formula	space group	system	theory	remark	result
orthorhombic La2Se2HI	Pmm2, orthorhombic	-	DFT (LDA)	doubtful: it includes the strain energy of another functional's geometry	formation energy -1.69 eV/atom
tetragonal Hf2N	P42/mnm, tetragonal	+1% [001] uniaxial strain	DFT-PBE	-	lattice constant a 5.332 Å; lattice constant c 3.287 Å; density 13.19 g/cm³; mean distance to the nearest neighbour 2.227 Å; shortest distance from N to its first shell of neighbours 2.227 Å; longest distance from N to its first shell of neighbours 2.255 Å
tetragonal Mg4PbP2As2	P4/mmm, tetragonal	-	r²SCAN+D3(BJ)	-	theoretical band gap 0.00 eV
InAlTe3	P63/mmc	-	DFT-PBE	-	formation energy -0.19 eV/atom
ScCo6InN2	P4/mmm	-1% biaxial strain in the (001) plane	PET-OMat-S (machine-learned potential)	-	energy relative to the unstrained cell 2.225 meV/atom; mean in-plane stress, positive in tension -3.232 GPa
ThCr2Si2-type BaPd2As2	-	relaxed from I4/mmm	SevenNet-l3i5 (machine-learned potential)	-	formation energy -0.77 eV/atom
rhombohedral MnS	R-3m, rhombohedral	(10-10) plane strained biaxially by +3%, remaining dimensions unchanged	DFT-PBEsol	-	magnetic moment 0.00 μB/atom
trigonal S	P3221, trigonal	under an applied pressure of 3 GPa	SCAN	-	electron effective mass 0.94 m_e
antiperovskite Cr3GaN	Pm-3m, cubic	-	DFT-PBEsol	-	density of states within about 0.2 eV of the Fermi level 1.000 states/eV per atom
tetragonal Th2N2Se	I4/mmm, tetragonal	-	DFT-PBEsol	-	elastic constant C13 39.55 GPa; elastic constant C33 124.9 GPa; elastic constant C44 4.50 GPa; Poisson's ratio (Hill average) 0.354
rhombohedral Li2TiWO6	R3, rhombohedral	+2.4% [0001] uniaxial strain	DFT-PBE	-	mean transverse strain -0.526 %
tetragonal Tl2Te5	I4/m, tetragonal	-	PW91	without LO-TO splitting	highest zone-center phonon 140 cm-1
trigonal Cd6S2Se3Te	P31m, trigonal	uniaxially strained by +2.4% along [0001], zero transverse strain	DFT-PBEsol	-	mean distance to the nearest neighbour 2.610 Å; shortest distance from Se to its first shell of neighbours 2.651 Å; longest distance from Se to its first shell of neighbours 2.673 Å
Ti2TaVO8	Pmm2	+1.5% shear strain between [100] and [001]	DFT-PBEsol	-	density of states within about 0.4 eV of the Fermi level 0.305 states/eV per atom; spin polarisation near the Fermi level 51.32 %; largest spin moment on one atom 1.299 μB; energy relative to the unstrained cell 0.511 meV/atom; shear stress 0.622 GPa
Ga5AsSb4	Imm2	-0.75% uniaxial strain along [100]	MACE-MPA-0 (machine-learned potential)	-	energy relative to the unstrained cell 0.344 meV/atom; uniaxial stress, positive in tension -0.516 GPa
cubic RuNi2Pb	Fm-3m, cubic	-	PET-OMat-S (machine-learned potential)	-	elastic constant C11 127.6 GPa; elastic constant C12 166.0 GPa; elastic constant C44 68.77 GPa